r2SCAN+D3(BJ) run on Fr2AsOClF4 (space group I4mm, no. 107) (remark: doubtful: it includes the strain energy of another functional's geometry) finished: energy of mixing from Fr2AsOF5 and Fr2AsOCl5 in the I4mm structure = 31.14 meV/atom
DD-r2SCANH run on Mg3BeS4 (space group R-3m, no. 166) finished: calculated smallest direct gap = 4.396 eV
DFT (LDA) run on Mg2Sc2Cu (space group I4/mmm, no. 139), -1.5% [100] uniaxial strain finished: volume = 19.1 Å³ per atom
DFT-r2SCAN run on NiAgPb4 (space group P4/mmm, no. 123) finished: lattice constant a = 4.717 Å, lattice constant c = 6.973 Å, density = 10.65 g/cm³, mean distance to the nearest neighbour = 2.874 Å
DFT-HSE06 run on KAg2PTe4 (space group I-42m, no. 121) finished: calculated band gap = 0.94 eV
TASK run on Hf3S2Se3Te (space group P3m1, no. 156), -0.8% (0001) biaxial strain finished: density of states within about 0.2 eV of the Fermi level = 0.113 states/eV per atom
PET-OMAD-S (machine-learned potential) run on ordered CdS0.2Se0.2Te0.6 (space group R3m, no. 160), +1.6% [0001] uniaxial strain finished: volume = 31.2 Å³ per atom
rev-vdW-DF2 run on TiAu2Zn (space group Fm-3m, no. 225) finished: density of states within about 0.2 eV of the Fermi level = 0.547 states/eV per atom, mean Fermi velocity = 4.823 10⁵ m/s